{"formula": "wurtzite-stannite ZnCu2SiS4", "case": "Pd(Zn) center, sublattice concentration 1/4", "xc": "HSE06", "ΔE_sub [eV]": 2.24}
{"formula": "GaInAs2", "sg": "I-42m", "case": "Sn(In) center (site 1 of 2), sublattice concentration 1/8", "xc": "PET-OMAD-S (machine-learned potential)", "ΔE_sub [eV]": 0.40}
{"formula": "B5P2As2Sb", "sg": "Imm2", "case": "Ga(B) center (next to 2 As and 2 Sb), sublattice concentration 1/25", "xc": "r²SCAN", "ΔE_sub [eV]": 1.26}
{"formula": "Al2NP", "sg": "P-4m2", "case": "O(N) center, sublattice concentration 1/8", "xc": "GGA-PBEsol", "ΔE_sub [eV]": -2.10}
{"formula": "stannite-type ZnCu2GeTe4", "case": "Sn(Te) center, sublattice concentration 1/16", "xc": "vdW-DF-cx", "remark": "doubtful: it includes the strain energy of another functional's geometry", "ΔE_sub [eV]": 1.16}
{"formula": "Ga2AsSb", "sg": "Cm", "case": "Pb(Ga) center (site 4 of 8), sublattice concentration 1/24", "xc": "PET-OMat-S (machine-learned potential)", "ΔE_sub [eV]": 1.22}
{"formula": "BaSe3", "sg": "Cmcm", "case": "P(Se) center (5-fold site), sublattice concentration 1/24", "xc": "TM", "remark": "doubtful: it includes the strain energy of another functional's geometry", "ΔE_sub [eV]": 1.67}
{"formula": "Zn2SSe", "sg": "Pmc21", "case": "Cu(Zn) center (site 3 of 4), sublattice concentration 1/16", "xc": "GGA-PBEsol", "ΔE_sub [eV]": 1.48}
{"formula": "chalcopyrite GaCuS2", "case": "I(S) center, sublattice concentration 1/16", "xc": "GGA-PBEsol", "ΔE_sub [eV]": 2.21}
{"formula": "Ru2MnSb", "sg": "Fm-3m", "case": "Cr(Mn) center, sublattice concentration 1/8", "xc": "r²SCAN", "ΔE_sub [eV]": 0.43}
{"formula": "Mg4Ca8Sr", "sg": "C2/m", "case": "Ta(Ca) center (14-fold site), sublattice concentration 1/16", "xc": "N12", "remark": "doubtful: it includes the strain energy of another functional's geometry", "ΔE_sub [eV]": 3.58}
{"formula": "Ge3Si2", "sg": "Imm2", "case": "P(Si) center (site 2 of 4), sublattice concentration 1/20", "xc": "SOGGA", "remark": "doubtful: it includes the strain energy of another functional's geometry", "ΔE_sub [eV]": 0.47}
{"formula": "HfPt9Sn2", "sg": "P4/mmm", "case": "Au substituting for Pt (site 3 of 4), 1 in 36", "xc": "optB88-vdW", "remark": "doubtful: it includes the strain energy of another functional's geometry", "ΔE_sub [eV]": 0.55}
{"formula": "SnMgO2", "sg": "Ama2", "case": "N(O) center (next to 1 Mg and 3 Sn), sublattice concentration 1/16", "xc": "HSE06", "ΔE_sub [eV]": 4.50}
{"formula": "CuNi3CaB", "sg": "P6/mmm", "case": "Ag(Cu) center, sublattice concentration 1/6", "xc": "r2SCAN+rVV10", "ΔE_sub [eV]": 0.26}
{"formula": "CsZnAs", "sg": "C2/m", "case": "Si substituting for As, 1 in 12", "xc": "AM05", "remark": "doubtful: it includes the strain energy of another functional's geometry", "ΔE_sub [eV]": 1.89}